[MACE-MPA-0 (machine-learned potential)] CdMgO4Zn2 [#156]: energy of formation = -1.74 eV/atom
[SevenNet-0 (machine-learned potential)] O6PbSrTi2 [#123], fixed SrCaTi2O6 cell: shear modulus (Hill average) = 97.97 GPa, Young's modulus (Hill average) = 251.5 GPa, elastic constant C11 = 332.6 GPa, elastic constant C12 = 123.9 GPa, elastic constant C13 = 124.7 GPa, elastic constant C33 = 330.8 GPa
[GLLB-SC] C2InNb [#186], (0001) biaxial strain, ε = -3%: theoretical band gap = 0.93 eV
[LAK] Ruddlesden-Popper O4Sr2Ti [#139], (110) biaxial strain, ε = -1% (remark: doubtful): mean electron mass = 0.70 m_e
[r²SCAN] MoTa [#65]: energy of formation = -0.10 eV/atom
[r²SCAN] wurtzite GaSb (remark: doubtful: it includes the strain energy of another functional's geometry): energy of formation = -0.22 eV/atom; vs experiment: GaSb (zincblende, F-43m): formation enthalpy = -44 kJ/mol (298 K)
[GGA-PBE] InSb3Se2Te4, 2D form, uniaxial strain of -0.75% in the sheet plane, transverse to the shortest primitive vector (remark: doubtful): ionization energy = 4.94 eV
[r²SCAN] Na2NiO2 [#139] (remark: not the ground state): theoretical band gap = 0.86 eV
[MACE-MPA-0 (machine-learned potential)] CdI2-type RhTe2 (remark: without LO-TO splitting): top optical phonon = 172 cm-1
[r²SCAN] HfMoNbN3 [Imm2] (remark: doubtful: it includes the strain energy of another functional's geometry): energy of formation = -1.19 eV/atom
[GGA-PBEsol] GeN4Si2 [#6]: lattice constant a = 7.741 Å, lattice constant b = 2.967 Å, lattice constant c = 7.770 Å, density = 3.958 g/cm³, mean distance to the nearest neighbour = 1.749 Å, β of the conventional cell = 119.7 °
[r²SCAN+D3(BJ)] Ga3In5Se8 [#156]: hole mass (harmonic mean over directions) = 0.242 m_e
[GGA-PBE] ScSb2FeO6 [R3m]: largest spin moment on one atom = 3.893 μB
[PET-MAD-S 1.6 (machine-learned potential)] AlGa3In2P6 [#8], (100) biaxial strain, ε = +1.6%: volume = 22.6 Å³/atom
[LDA] PtW [#51], fixed WAg cell: density of states within about 0.2 eV of the Fermi level = 0.624 states/eV per atom, mean Fermi velocity = 4.286 10⁵ m/s
[optB88-vdW] ScAlPAs [Pmn21], on the lattice of InAlPAs: theoretical smallest direct gap = 1.623 eV